{"formula": "Al4Ag5", "sg": "Immm", "case": "+2.4% (010) biaxial strain", "xc": "DFT-HSE06", "calculated electronic band gap [eV]": 0.00}
{"formula": "Ga4BPAs4", "sg": "Imm2", "xc": "DFT-HSE06", "calculated electronic band gap [eV]": 1.02}
{"formula": "C8H12N4", "sg": "P-1", "case": "+2.4% uniaxial strain along [001]", "xc": "SCAN0", "calculated electronic band gap [eV]": 5.88}
{"formula": "SnHfSr2O6", "sg": "C2/m", "xc": "DFT-r2SCAN", "calculated electronic band gap [eV]": 4.93}
{"formula": "ScNaS2", "sg": "P63/mmc", "xc": "HSE12s", "calculated electronic band gap [eV]": 2.82}
{"formula": "Fe4Co3Mn", "sg": "Pmmm", "case": "on the lattice of Fe4Pt3Mn", "xc": "DFT-PBEsol", "calculated electronic band gap [eV]": 0.00}
{"formula": "SnNa2Cl4", "sg": "Cmmm", "case": "constrained to the Na2SnBr4 lattice", "xc": "DD-RSH-CAM", "calculated electronic band gap [eV]": 5.07}
{"formula": "MoNb4Ti", "sg": "F-43m", "case": "constrained to the TiV4Mo lattice", "xc": "DFT (LDA)", "calculated electronic band gap [eV]": 0.00}